Calculated properties

Compound, Space group, System, Method, Remark, Binding energy to the dislocation (positive = attractive) at a Fermi level 0.08 eV above the VBM [eV], Binding energy to the dislocation (positive = attractive) at a Fermi level 0.59 eV above the VBM [eV]
silicon, "Fd-3m, cubic", "Na interstitial at the 90° Shockley partial dislocation, Burgers vector 1/6⟨112⟩, line along ⟨110⟩, glide plane (111), core structure: glide set, with the single-period reconstruction, one defect per 15.4 Å of line", r2SCAN, "this method missed its lab check; the clean core has a lower form, which was corrected for", 1.34, 1.34